Relaxed structures from a DFT study of interstitial Be at the As core of the 90° Shockley partial in GaAs (F-43m)

They can include metastable forms and reference structures, such as a clean host or a free molecule. Learned potentials proposed many of the starting structures, and made any amorphous part.

The defect in the dipole's cell (As288BeGa288), relaxed in r2SCAN:
577
Lattice="19.6274 -19.6999 0.0151 21.968 19.6999 -0.0305 0 0 16.0337" pbc="T T T"
As 20.421 -16.832 0.042
Ga 22.708 -15.991 0.033
As 15.669 -13.552 0.027
As 22.612 -13.537 0.021
Ga 17.985 -12.725 0.026
Ga 24.893 -12.67 0.01
As 10.976 -10.257 0.019
As 17.965 -10.262 0.019
As 24.876 -10.23 0.006
Ga 13.312 -9.436 0.008
Ga 20.283 -9.441 0.015
As 20.327 -6.981 0.014
As 27.21 -6.98 -0.001
Ga 15.705 -6.156 0.011
Ga 22.646 -6.153 0.01
Ga 29.519 -6.19 0.008
Ga 8.609 -6.129 0.02
As 8.523 -3.664 0.026
As 15.83 -3.696 0.008
As 22.767 -3.694 0.012
As 29.576 -3.742 -0.003
Ga 3.843 -2.871 0.026
Ga 18.191 -2.881 0.013
Ga 25.09 -2.861 0.005
As 18.516 -0.434 0.013
As 38.272 -0.445 0.014
Ga 20.846 0.415 0.004
As 35.428 2.826 0.026
As 7.619 2.896 -0.007
As 21.125 2.863 -0.001
As 14.34 3 -0.004
Ga 30.559 3.648 -0.011
Ga 16.631 3.749 -0.006
Ga 23.457 3.703 -0.009
Ga 37.747 3.684 0.023
As 30.578 6.128 -0.015
As 16.705 6.181 -0.011
As 23.574 6.159 -0.005
Ga 19.003 6.982 -0.005
Ga 25.903 6.979 -0.01
Ga 32.924 6.953 -0.013
As 12.132 9.431 -0.014
As 19.035 9.423 -0.007
As 25.948 9.441 -0.007
Ga 14.444 10.194 -0.01
Ga 21.332 10.256 -0.007
Ga 28.272 10.267 -0.007
As 14.433 12.622 -0.004
As 21.307 12.707 -0.008
As 28.257 12.732 -0.009
Ga 23.606 13.537 -0.006
As 23.515 15.991 -0.005
Ga 18.895 16.793 -0.012
Ga 31.902 -3.045 0.086
As 3.506 -0.416 0.093
Ga 1.158 0.418 0.072
Ga 7.91 0.429 0.078
Ga 13.888 0.617 0.255
As 32.484 -0.665 0.469
Ga 11.621 0.621 1.341
As 34.689 -0.664 1.688
As 12.241 -3.582 1.87
As 10.955 2.938 1.908
As 16.944 -16.893 2.048
Ga 19.241 -16.017 2.049
As 19.143 -13.56 2.03
As 26.039 -13.493 1.999
Ga 14.445 -12.783 2.03
Ga 21.448 -12.723 2.024
As 14.458 -10.291 2.021
As 21.432 -10.267 2.017
As 28.306 -10.24 1.994
Ga 16.789 -9.458 2.026
Ga 30.612 -9.479 2.006
Ga 9.815 -9.405 2.029
Ga 23.736 -9.426 2.015
As 30.61 -7.051 2.01
As 16.841 -6.984 2.029
As 23.781 -6.974 2.012
As 9.834 -6.909 2.021
Ga 32.924 -6.353 2.039
Ga 19.178 -6.167 2.022
Ga 12.181 -6.073 1.955
Ga 26.09 -6.15 2.004
As 5.048 -3.677 2.036
As 19.308 -3.704 2.028
As 26.2 -3.696 2.005
Ga 35.155 -3.071 1.98
Ga 21.649 -2.866 2.017
Ga 28.515 -2.892 2.006
Ga 14.676 -2.831 1.991
As 21.959 -0.416 2.008
As 28.78 -0.436 1.979
Ga 17.475 0.421 2.03
Ga 24.319 0.426 1.976
As 31.622 2.825 2.033
As 4.237 2.875 2.016
As 17.701 2.872 2.003
As 24.606 2.875 1.987
Ga 34.067 3.569 2.001
Ga 20.012 3.696 2.005
Ga 26.971 3.686 1.975
Ga 6.484 3.771 1.974
Ga 13.202 3.825 1.978
As 20.124 6.148 2.001
As 34.07 6.069 1.989
As 13.263 6.241 2.001
As 27.068 6.154 1.988
Ga 8.696 7.03 1.956
Ga 15.577 6.972 1.997
Ga 22.434 6.981 2.001
Ga 29.411 6.971 1.994
As 15.593 9.399 1.991
As 22.478 9.437 2
As 29.452 9.451 1.995
Ga 17.885 10.225 1.995
Ga 24.793 10.265 1.999
As 17.861 12.665 1.987
As 24.777 12.725 2
Ga 20.142 13.516 1.992
Ga 27.092 13.56 2.003
As 20.047 15.96 1.991
Ga 22.319 16.806 1.99
As 21.984 19.255 2.01
As 32.921 -3.946 2.075
Ga 7.364 -2.809 2.071
As 15.173 -0.409 2.069
Ga 39.241 0.335 2.12
Ga 4.67 0.433 2.081
Ga 31.06 0.42 2.079
As 7.056 -0.351 2.212
As 11.754 -0.371 3.674
Ga 11.178 -2.773 3.926
Ga 9.851 3.818 3.94
As 20.433 -16.841 4.036
Ga 22.716 -15.987 4.031
As 15.594 -13.67 4.029
As 22.614 -13.536 4.023
Ga 17.928 -12.791 4.028
Ga 24.904 -12.696 4.015
As 10.973 -10.278 4.031
As 17.942 -10.313 4.023
As 24.881 -10.246 4.014
Ga 20.265 -9.468 4.02
Ga 13.295 -9.417 4.015
Ga 27.179 -9.42 4.001
As 20.326 -7.003 4.018
As 27.209 -6.975 4.008
As 13.325 -6.921 3.993
Ga 22.644 -6.156 4.014
Ga 29.517 -6.188 4.012
Ga 15.678 -6.132 4.028
Ga 8.68 -6.026 4.033
As 36.334 -3.794 3.991
As 15.775 -3.659 4.038
As 22.779 -3.699 4.013
As 29.588 -3.737 4.013
As 8.707 -3.512 4.038
Ga 31.889 -2.954 4.042
Ga 3.809 -2.888 4.027
Ga 18.156 -2.864 4.024
Ga 25.103 -2.858 4.011
As 32.052 -0.48 4.035
As 37.963 -0.478 4.015
As 3.481 -0.431 4.029
As 25.39 -0.407 4.003
Ga 34.397 0.327 3.982
Ga 1.148 0.404 4.015
Ga 20.842 0.416 4.028
Ga 27.72 0.44 4.005
As 35.181 2.697 4.012
As 14.28 2.881 3.966
As 21.135 2.865 4.006
As 28.085 2.879 4.009
As 7.569 2.996 3.998
Ga 37.64 3.522 4.007
Ga 16.579 3.691 4.005
Ga 23.47 3.702 3.999
Ga 30.466 3.686 4.039
As 16.679 6.141 4.008
As 30.551 6.15 4.017
As 9.84 6.244 3.95
As 23.587 6.162 4.001
Ga 32.912 6.923 4.009
Ga 12.134 7.027 4.003
Ga 18.984 6.958 4.005
Ga 25.918 6.988 3.999
As 12.133 9.449 4.001
As 19.019 9.407 4.002
As 25.969 9.457 4
Ga 14.459 10.166 4.004
Ga 21.319 10.244 4.003
Ga 28.299 10.297 4.004
As 14.461 12.576 4.004
As 21.29 12.696 4
As 28.313 12.781 4.001
Ga 16.721 13.469 3.991
Ga 23.59 13.523 4
As 23.486 15.975 3.997
Ga 18.948 16.87 3.994
As 18.489 -0.416 4.073
Ga 14.055 0.416 4.064
Ga 8.067 0.615 4.274
Ga 10.329 0.617 5.363
Ga 39.29 0.332 5.885
As 10.94 2.939 5.921
As 16.933 -16.901 6.032
Ga 19.232 -16.022 6.025
As 19.139 -13.564 6.029
As 26.037 -13.494 6.03
Ga 14.435 -12.793 6.026
Ga 21.447 -12.726 6.025
As 14.454 -10.301 6.011
As 21.431 -10.268 6.024
As 28.307 -10.246 6.001
Ga 16.786 -9.469 6.021
Ga 30.606 -9.467 6.014
Ga 9.814 -9.414 6.035
Ga 23.736 -9.424 6.014
As 16.844 -6.998 6.015
As 23.781 -6.971 6.017
As 30.611 -7.042 6.014
As 9.832 -6.918 6.034
Ga 32.929 -6.359 6.004
Ga 19.178 -6.174 6.017
Ga 12.177 -6.076 6.016
Ga 26.091 -6.143 6.012
As 32.943 -3.962 5.988
As 5.022 -3.702 6.023
As 19.31 -3.713 6.014
As 26.202 -3.69 6.017
As 12.231 -3.581 6.011
Ga 35.185 -3.107 6.016
Ga 21.65 -2.875 6.013
Ga 28.516 -2.878 6.017
Ga 7.33 -2.832 6.023
As 21.957 -0.425 6.019
As 28.777 -0.424 6.032
Ga 24.282 0.433 6.008
Ga 31.08 0.419 6.014
As 4.229 2.885 6.02
As 17.685 2.86 6.013
As 24.588 2.88 6.014
Ga 34.049 3.548 6.033
Ga 13.23 3.735 5.977
Ga 20.006 3.684 6.008
Ga 26.941 3.709 6.021
Ga 6.491 3.77 6.027
As 20.121 6.14 6.008
As 34.062 6.053 6.025
As 13.254 6.178 5.994
As 27.057 6.168 6.015
Ga 8.7 7.02 5.968
Ga 15.557 6.967 6.015
Ga 22.434 6.972 6.007
Ga 29.403 6.976 6.033
As 15.58 9.404 6.027
As 22.475 9.429 6.006
As 29.448 9.453 6.016
Ga 17.879 10.22 6.005
Ga 24.79 10.252 6.006
As 17.858 12.66 6.002
As 24.767 12.712 6.003
Ga 20.14 13.514 6.007
Ga 27.081 13.539 6
As 20.049 15.958 6
Ga 22.322 16.808 6.004
As 22.036 19.264 5.994
Ga 14.639 -2.802 6.064
As 6.796 -0.411 6.106
Ga 4.501 0.434 6.051
Ga 17.317 0.418 6.076
As 31.599 2.831 6.06
As 34.773 -0.707 6.221
As 14.921 -0.347 6.203
As 32.628 -0.657 7.524
As 10.197 -0.399 7.678
Ga 10.836 -2.798 7.926
Ga 9.865 3.792 7.939
As 20.422 -16.834 8.032
Ga 22.709 -15.991 8.035
As 15.651 -13.573 8.031
As 22.614 -13.535 8.028
Ga 17.971 -12.737 8.032
Ga 24.895 -12.666 8.021
As 10.97 -10.279 8.043
As 17.957 -10.273 8.03
As 24.881 -10.225 8.019
Ga 13.303 -9.451 8.019
Ga 20.276 -9.446 8.026
Ga 27.185 -9.413 8.005
As 13.353 -6.968 7.997
As 20.322 -6.987 8.026
As 27.22 -6.967 8.01
Ga 15.7 -6.164 8.022
Ga 22.641 -6.155 8.021
Ga 29.527 -6.168 8.015
Ga 8.607 -6.131 8.038
As 36.292 -3.838 8.049
As 8.521 -3.666 8.043
As 15.825 -3.701 8.02
As 22.762 -3.698 8.022
As 29.616 -3.717 8.011
Ga 31.942 -2.993 7.961
Ga 3.839 -2.873 8.039
Ga 18.186 -2.885 8.023
Ga 25.082 -2.859 8.015
As 38.326 -0.451 7.981
As 18.511 -0.438 8.022
As 25.358 -0.408 8.024
Ga 1.155 0.416 8.042
Ga 20.837 0.416 8.01
Ga 27.686 0.438 8.019
Ga 36.02 0.351 8.033
As 35.386 2.768 8.004
As 7.621 2.896 8.009
As 21.125 2.863 8.017
As 28.078 2.871 8.035
As 14.344 3.001 8.015
Ga 16.636 3.75 8.015
Ga 23.457 3.702 8.023
Ga 37.706 3.662 7.996
As 30.555 6.119 8.044
As 9.836 6.223 7.967
As 16.707 6.182 8.018
As 23.575 6.158 8.018
Ga 32.906 6.923 8.03
Ga 12.135 7.003 7.993
Ga 19.005 6.985 8.012
Ga 25.905 6.977 8.026
As 12.134 9.433 7.994
As 19.033 9.428 8.012
As 25.948 9.438 8.018
Ga 14.435 10.226 8.029
Ga 21.331 10.256 8.012
Ga 28.274 10.258 8.025
As 14.417 12.663 8.046
As 21.303 12.707 8.011
As 28.256 12.725 8.014
Ga 16.722 13.437 8.019
Ga 23.603 13.536 8.01
As 23.51 15.99 8.007
Ga 18.899 16.787 8.005
As 3.504 -0.417 8.095
Ga 7.907 0.427 8.094
Ga 30.475 3.639 8.097
Ga 13.889 0.618 8.273
Ga 11.623 0.622 9.355
Be 33.019 -0.288 9.58
As 12.242 -3.585 9.885
As 10.956 2.941 9.925
As 16.965 -16.836 10.032
Ga 19.267 -15.997 10.037
As 19.158 -13.543 10.035
As 26.042 -13.489 10.011
Ga 14.453 -12.775 10.039
Ga 21.461 -12.716 10.031
As 14.461 -10.285 10.031
As 21.436 -10.261 10.028
As 28.317 -10.23 10.005
Ga 16.793 -9.453 10.037
Ga 30.629 -9.464 10.009
Ga 9.814 -9.408 10.049
Ga 23.738 -9.427 10.026
As 16.839 -6.981 10.041
As 23.776 -6.977 10.023
As 30.633 -7.033 10.009
As 9.834 -6.911 10.037
Ga 19.176 -6.166 10.033
Ga 26.084 -6.161 10.013
Ga 12.181 -6.076 9.969
As 19.3 -3.705 10.04
As 26.185 -3.71 10.008
Ga 21.638 -2.869 10.027
Ga 28.493 -2.899 10.01
Ga 14.677 -2.832 10.005
As 28.775 -0.457 9.994
As 21.905 -0.417 10.036
Ga 17.476 0.415 10.045
Ga 24.238 0.432 10.019
Ga 39.347 0.418 10.011
As 4.232 2.879 10.026
As 17.702 2.866 10.021
As 24.592 2.875 10.032
Ga 34.113 3.515 10.025
Ga 20.01 3.694 10.023
Ga 6.482 3.773 9.986
Ga 13.203 3.829 9.994
As 34.092 6.035 10.016
As 20.124 6.146 10.018
As 13.263 6.247 10.018
As 27.064 6.154 10.035
Ga 8.701 7.038 9.967
Ga 15.573 6.987 10.019
Ga 22.433 6.981 10.021
As 15.588 9.42 10.022
As 22.479 9.438 10.018
As 29.455 9.436 10.032
Ga 17.888 10.223 10.023
Ga 24.791 10.269 10.02
As 17.866 12.66 10.028
As 24.776 12.729 10.017
Ga 20.145 13.517 10.015
Ga 27.091 13.565 10.02
As 20.048 15.968 10.014
Ga 22.324 16.807 10.008
As 22.039 19.267 10.015
Ga 32.904 -6.171 10.061
As 5.046 -3.672 10.051
As 32.873 -3.712 10.116
Ga 35.189 -2.982 10.054
Ga 7.362 -2.806 10.087
As 35.065 -0.552 10.056
As 15.174 -0.411 10.084
Ga 4.661 0.436 10.09
As 31.676 2.712 10.061
Ga 26.961 3.689 10.056
Ga 29.418 6.949 10.058
As 7.048 -0.347 10.228
Ga 31.1 0.202 10.453
As 11.755 -0.369 11.687
Ga 11.181 -2.771 11.941
As 20.428 -16.826 12.049
Ga 22.715 -15.988 12.045
As 15.681 -13.543 12.042
As 22.61 -13.539 12.038
Ga 17.996 -12.721 12.041
Ga 24.899 -12.71 12.03
As 10.98 -10.278 12.043
As 17.972 -10.262 12.037
As 24.866 -10.266 12.028
Ga 27.162 -9.46 12.015
Ga 13.302 -9.411 12.027
Ga 20.288 -9.442 12.034
As 20.331 -6.986 12.032
As 27.167 -7.031 12.02
As 13.327 -6.916 12.008
Ga 29.477 -6.302 12.013
Ga 22.645 -6.154 12.027
Ga 15.682 -6.128 12.043
Ga 8.681 -6.02 12.047
As 29.467 -3.892 12.005
As 22.765 -3.701 12.025
Ga 3.814 -2.88 12.044
Ga 18.156 -2.866 12.042
Ga 25.084 -2.873 12.013
As 25.335 -0.422 12.015
As 38.308 -0.424 12.044
Ga 1.16 0.426 12.041
Ga 27.659 0.383 11.974
Ga 36.002 0.434 12.02
As 28.144 2.82 12.043
As 35.445 2.846 12.023
As 14.278 2.881 11.982
As 21.125 2.865 12.03
As 7.565 3.002 12.014
Ga 16.577 3.686 12.019
Ga 23.455 3.707 12.028
Ga 37.76 3.7 12.011
Ga 9.848 3.824 11.955
As 16.68 6.136 12.02
As 23.581 6.166 12.024
As 9.841 6.252 11.966
Ga 32.932 6.922 12.017
Ga 12.135 7.039 12.018
Ga 18.984 6.952 12.022
Ga 25.91 6.999 12.026
As 19.025 9.398 12.021
As 12.133 9.465 12.016
As 25.967 9.466 12.022
Ga 14.442 10.231 12.016
Ga 21.321 10.244 12.021
Ga 28.298 10.306 12.022
As 14.432 12.665 12.017
As 21.297 12.698 12.019
As 28.314 12.789 12.017
Ga 16.723 13.473 12.03
Ga 23.594 13.53 12.018
As 23.49 15.985 12.016
Ga 18.913 16.811 12.022
As 36.3 -3.788 12.054
As 15.775 -3.658 12.054
As 8.709 -3.507 12.054
As 3.485 -0.423 12.051
As 18.475 -0.418 12.098
Ga 14.055 0.414 12.079
Ga 20.819 0.417 12.061
Ga 30.591 3.569 12.075
As 30.589 6.077 12.064
Ga 31.674 -2.975 12.171
Ga 8.062 0.62 12.29
As 31.069 -0.613 12.796
Ga 10.323 0.618 13.371
As 28.812 -0.612 13.882
As 34.893 -0.466 13.937
As 10.936 2.941 13.935
As 26.036 -13.492 14.049
Ga 14.504 -12.717 14.046
Ga 21.459 -12.722 14.047
As 21.429 -10.267 14.042
As 14.485 -10.246 14.032
As 28.311 -10.243 14.02
Ga 30.616 -9.461 14.039
Ga 9.817 -9.407 14.043
Ga 16.814 -9.435 14.041
Ga 23.73 -9.44 14.032
As 16.857 -6.973 14.035
As 23.758 -6.993 14.034
As 30.619 -7.034 14.037
As 9.834 -6.912 14.048
Ga 32.925 -6.278 14.045
Ga 19.19 -6.16 14.037
Ga 26.063 -6.197 14.028
Ga 12.18 -6.074 14.032
As 26.125 -3.756 14.031
As 5.024 -3.694 14.04
As 19.316 -3.703 14.035
As 12.233 -3.579 14.028
Ga 28.423 -3.017 14.003
Ga 21.656 -2.871 14.034
Ga 35.128 -2.935 14.016
Ga 7.333 -2.827 14.039
As 21.955 -0.422 14.043
Ga 24.278 0.434 14.027
As 4.221 2.889 14.042
As 17.68 2.857 14.03
As 24.599 2.879 14.025
Ga 13.227 3.737 13.992
Ga 19.998 3.682 14.029
Ga 26.963 3.695 14.005
Ga 34.253 3.682 14.047
Ga 6.487 3.771 14.046
As 20.118 6.137 14.027
As 34.151 6.147 14.026
As 13.251 6.182 14.009
As 27.065 6.161 14.023
Ga 8.701 7.022 13.988
Ga 15.554 6.969 14.017
Ga 22.428 6.975 14.024
Ga 29.41 6.976 14.025
As 15.58 9.408 14.015
As 22.476 9.431 14.023
As 29.452 9.454 14.024
Ga 17.883 10.211 14.021
Ga 24.788 10.261 14.022
As 17.87 12.651 14.018
As 24.769 12.719 14.02
Ga 20.148 13.518 14.023
Ga 27.082 13.549 14.015
As 20.059 15.972 14.023
Ga 22.334 16.815 14.028
As 22.075 19.278 14.04
As 16.965 -16.832 14.066
Ga 19.267 -15.998 14.062
As 19.157 -13.543 14.052
As 32.906 -3.851 14.066
Ga 14.641 -2.803 14.083
As 6.794 -0.407 14.126
Ga 4.498 0.438 14.079
Ga 17.312 0.416 14.1
Ga 39.374 0.424 14.055
As 31.922 2.82 14.103
As 14.918 -0.348 14.221
Ga 32.628 0.429 14.315
As 10.2 -0.397 15.691
Ga 10.838 -2.796 15.943
Ga 35.968 0.399 15.93
Ga 27.181 -9.423 16.026
As 13.358 -6.957 16.018
As 36.28 -3.807 15.996
As 25.45 -0.414 15.985
Ga 27.825 0.425 15.966
As 28.151 2.866 15.989
Ga 9.864 3.79 15.955
As 9.833 6.221 15.988
Ga 12.133 7.001 16.013
Ga 16.717 13.454 16.008
